DFT results

Task: estimate the MS2 result for Ba2CuTe3 in P-6, no. 174.
Answer: DOS near EF (about ±0.2 eV) 0.960 states/eV per atom